Computed values

cubic GaSb [F-43m], PKA on the Ga sublattice, T = 0 K, N = 144 atoms, CN = 4 (Sb), PKA direction [-1 1 0.2], 43° off the PKA→Sb bond vector, impact parameter b = 0.6 Å to Ga 4.3 Å ahead
functional: r2SCAN molecular dynamics
remark: not checked against measurements
threshold displacement energy (for any lasting damage): 7.24 eV
threshold displacement energy (for a Frenkel pair, not necessarily of the struck atom): 7.24 eV